Simulation summary

1. Ba2CaTe2 in #127: r2SCAN+rVV10 reflectance (λ = 450 nm) 20 %, reflectance (λ = 550 nm) 17 %, reflectance (λ = 633 nm) 25 %, reflectance (λ = 650 nm) 26 %
2. ScZr2Ag in Cm: r²SCAN imaginary part of the interband dielectric function at 0.5 eV 77, imaginary part of the interband dielectric function at 0.75 eV 50, imaginary part of the interband dielectric function at 1 eV 48, imaginary part of the interband dielectric function at 1.25 eV 34, imaginary part of the interband dielectric function at 1.5 eV 31, imaginary part of the interband dielectric function at 2 eV 24
3. MgNi11 in #12: r²SCAN avg. Bader charge (Mg) 1.59 e, avg. Bader charge (Ni) -0.14 e
4. B2 BaS: r2SCAN + SOC valence-band spin splitting 0.00 meV, linear-in-k valence-band spin-splitting parameter 0.00 eV Å, spin-orbit-induced spin splitting in the conduction band 0.00 meV, conduction band spin splitting parameter α_c 0.00 eV Å